First-principles data

rev-vdW-DF2 run on CH3C adsorbed on Cu(111) finished: d(C_ads–Cu_surf), shortest = 1.92 Å, d_C–C of the adsorbed species = 1.49 Å, adsorbate C–H bond length = 1.10 Å